Simulation summary

Formula	Space group	Case	experimental value	Theory	Remark	Result
Pd6Ge2Si	P-62m	on the lattice of Ni6Ge2Si	-	WC	-	calculated band gap Eg 0.00 eV
BaSr3S4	Cmmm	-	-	AFQMC	-	cohesive energy per atom 4.824 eV per atom
In3Ga5P2As6	R3m, No. 160	-	-	r2SCAN+rVV10	-	electron effective mass m* 0.04 m0
CsMgAgSe2	Cmme, No. 67	-	-	r2SCAN meta-GGA	-	cell volume per atom 30.5 A^3/atom
CdHg3STe3	Amm2, No. 38	under biaxial strain of +1.6% in the (001) plane, other dimensions fixed	-	PET-OMAD-S (machine-learned potential)	-	energy relative to the unstrained structure 4.380 meV/atom; average in-plane normal stress (+ tensile, − compressive) 1.332 GPa
2H-Au	-	starting from hexagonal close packing	-	GAM	-	product of resistivity and electron mean free path in the ab plane 8.702 10⁻¹⁶ Ω m²; product of resistivity and electron mean free path along the c direction 9.359 10⁻¹⁶ Ω m²
A15 W	-	biaxially strained by +2.4% in the (110) plane	-	GFN1-xTB (tight binding)	-	energy relative to the unstrained structure 21.90 meV/atom; average in-plane normal stress (+ tensile, − compressive) 7.336 GPa
ordered Mg0.2Zn0.8S	I-4m2, No. 119	-	-	DFT-LDA	-	cell volume per atom 19.3 A^3/atom
LaAuSn	P63mc	-	-	PET-OMat-S (machine-learned potential)	-	lowest optical-branch frequency at the BZ center (negative for an imaginary mode) 47.99 cm⁻¹
AgInSn	I4mm	-	-	DFT (PBEsol)	-	product of resistivity and electron mean free path along the c direction 9.385 10⁻¹⁶ Ω m²; ν (Hill average) 0.452; polycrystalline P-wave velocity 2.913 km/s; vt (polycrystal) 0.865 km/s; elastic Debye temperature θD 104.4 K
HgBe4STe4	R3m, No. 160	-	-	PET-MAD-S 1.6 (machine-learned potential)	without LO-TO splitting	maximum zone-center phonon frequency (no LO-TO splitting) 567 cm⁻¹
marcasite-type RuSb2	-	-	-	PBEsol+DMFT	-	maximum dynamically screened moment of a d shell in the paramagnetic state 0.000 μB; largest instantaneous d-shell moment m_inst 1.409 μB
CuNiZn2	P4/mmm, No. 123	-	-	HSE06 hybrid DFT	-	electronic density of states near the Fermi level (within about 0.2 eV) 0.334 states/eV per atom; mean Fermi speed 8.396 10⁵ m/s
RbKAgAs	P21/m	-	-	MACE-MPA-0 (machine-learned potential)	-	cell volume per atom 32.0 A^3/atom
MoSi2-type Ti2Pd	I4/mmm	-1.5% uniaxial strain along [100]	-	HSE06 hybrid DFT	-	electronic density of states near the Fermi level (within about 0.2 eV) 0.482 states/eV per atom; mean Fermi speed 5.562 10⁵ m/s; energy relative to the unstrained structure 2.267 meV/atom; uniaxial stress (+ tensile, − compressive) -2.736 GPa
Rb4AuI3	Cmmm	at 2 GPa	-	r2SCAN meta-GGA	-	lowest optical-branch frequency at the BZ center (negative for an imaginary mode) 15.03 cm⁻¹; ⟨ε∞⟩ 3.069; mean long-wavelength refractive index 1.752
double perovskite NaLa2TaO6	-	sheared by +0.75% between the [010] and [100] axes	-	HSE06 hybrid DFT	-	calculated band gap Eg 5.74 eV
PtPd2Cd	Cmmm, No. 65	-	-	HSE06 hybrid DFT	-	electronic density of states near the Fermi level (within about 0.4 eV) 0.544 states/eV per atom
InAl4PAs4	R3m, No. 160	uniaxial [0001] strain of +0.75%	-	DFT (PBEsol)	-	lowest optical-branch frequency at the BZ center (negative for an imaginary mode) 40.01 cm⁻¹
NaNCO	Cmcm, No. 63	-	-	HSE06+D3(BJ)	-	lowest optical-branch frequency at the BZ center (negative for an imaginary mode) 97.17 cm⁻¹
Lu2Te3	P21/m	-	-	DFT (PBEsol)	without LO-TO splitting	maximum zone-center phonon frequency (no LO-TO splitting) 162 cm⁻¹
SrNi2Al	R-3m, No. 166	-	-	DFT-LDA	-	E_f -0.36 eV per atom
ZrSn2S3Se3	P3m1, No. 156	uniaxial [11-20] strain of -0.75%	-	rVV10	without LO-TO splitting	maximum zone-center phonon frequency (no LO-TO splitting) 308 cm⁻¹
Ga2SbSe4	I4/m	-	-	PET-OMAD-S (machine-learned potential)	-	second-order elastic constant C44 13.98 GPa; ν (Hill average) 0.172; polycrystalline P-wave velocity 2.985 km/s; vt (polycrystal) 1.879 km/s; elastic Debye temperature θD 210.4 K
cubic TiAl3	-	-	TiAl3 (I4/mmm): density = 3.4 g/cm³	r2SCAN meta-GGA	-	theoretical density 3.459 g/cm^3; average distance from each atom to its closest neighbor 2.796 Å; mean Ti–neighbor distance (12 nearest neighbors) 2.796 Å
Ti3Te5Se	P31m, No. 157	-	-	r2SCAN+D3(BJ)	-	E_f -0.90 eV per atom
MgLa2HfO6	R3	-	-	mBEEF	-	calculated band gap Eg 4.87 eV
SrCaSF2	P4/mmm, No. 123	2:2 superlattice	-	SevenNet-l3i5+D3(BJ) (machine-learned potential)	-	cell volume per atom 17.8 A^3/atom
K2CaMgAs2	P-4m2	-	-	DFT (PBEsol)	-	compression modulus 27 GPa
GaAl5N5As	Cm, No. 8	-	-	rVV10	-	E_f -0.96 eV per atom
cubic Li3Sb	-	-	-	HSE06+BSE	-	ground-state direct-exciton binding energy 0.177 eV; lowest dipole-allowed exciton energy 3.162 eV; n at 589 nm including e–h interaction 3.884
InAl2BN4	P-42m, No. 111	biaxially strained by +3% in the (001) plane	-	MS2	-	cell volume per atom 10.5 A^3/atom